DFT results

* orthorhombic CuGaO4Si [I212121], neutral V_Cu, 28-atom cell, μ_i = μ_i(pure element): SevenNet-0 (machine-learned potential) (remark: doubtful: it relaxed to a cell whose proportions differ from the given one's by over 8%) ΔE<sub>f</sub> -0.54 eV
* GaAg<sub>14</sub>Ge [Amm2], neutral interstitial O, 32-atom cell, μ<sub>i</sub> = μ<sub>i</sub>(pure element): TM (remark: doubtful: it includes the strain energy of another functional's geometry) ΔE<sub>f</sub> -1.10 eV
* Pd3Tl2S2 [R-3m], neutral N interstitial, 28-atom cell, from the pure elements: r2SCAN meta-GGA ΔE<sub>f</sub> 2.55 eV
* Ga<sub>5</sub>RuHf [P4/mmm], neutral Ru antisite on the Ga site (11-fold site), 28-atom cell, μ<sub>i</sub> = μ<sub>i</sub>(pure element): mBEEF (remark: doubtful: it includes the strain energy of another functional's geometry) ΔE<sub>f</sub> 0.68 eV
* W<sub>3</sub>Ta<sub>2</sub>C<sub>5</sub> [P-6m2], neutral Ta vacancy, 40-atom cell, μ<sub>i</sub> = μ<sub>i</sub>(pure element): MACE-MPA-0 (machine-learned potential) ΔE<sub>f</sub> 4.21 eV
* CdGeTeO6 [P312], neutral Cd interstitial, 27-atom cell, from the pure elements: HSE06 hybrid DFT ΔE<sub>f</sub> 3.30 eV
* NiCo<sub>2</sub>TiSi<sub>2</sub> [P2<sub>1</sub>/m], neutral Co antisite on the Ni site, 24-atom cell, μ<sub>i</sub> = μ<sub>i</sub>(pure element): PET-OMat-S (machine-learned potential) ΔE<sub>f</sub> 0.06 eV
* Mo<sub>3</sub>TaGe<sub>4</sub>Si<sub>4</sub> [Pm], neutral interstitial C, 24-atom cell, μ<sub>i</sub> = μ<sub>i</sub>(pure element): DFT (PBEsol) ΔE<sub>f</sub> 2.67 eV
* Sn3Ge2Si3 [Pmm2], neutral Ge-on-Sn antisite (site 2 of 3), 32-atom cell, from the pure elements: HSE06 hybrid DFT (remark: doubtful: it includes the strain energy of another functional's geometry) ΔE<sub>f</sub> -0.15 eV
* zinc-blende GaN [F-43m], neutral N interstitial, 32-atom cell, Ga-rich: DFT (PBEsol) ΔE<sub>f</sub> 5.98 eV
* Hg<sub>2</sub>SiS<sub>4</sub> [I-4], neutral S antisite on the Hg site (site 2 of 2), 35-atom cell, μ<sub>i</sub> = μ<sub>i</sub>(pure element): PET-MAD-S 1.6 (machine-learned potential) (remark: doubtful) ΔE<sub>f</sub> 1.84 eV
* RuNb<sub>7</sub> [I4/mmm], neutral Nb vacancy (site 1 of 3), supercell size: 32 atoms, chemical potential limit: Nb-rich: DFT (PBEsol) ΔE<sub>f</sub> 2.56 eV